rev-vdW-DF2 predicts that BCl adsorbed on B-precovered Ru(0001) with 23.6 B atoms per nm² (1.02 nm² cell) (remark: the surface itself rearranges; the layer has a lower arrangement that the search missed; the search may have missed a lower arrangement of the layer) has a net QTAIM charge on the adsorbate of -0.01 e, an adsorption-induced work function change of 0.27 eV and a highest harmonic vibrational frequency of the adsorbate of 956 cm^-1.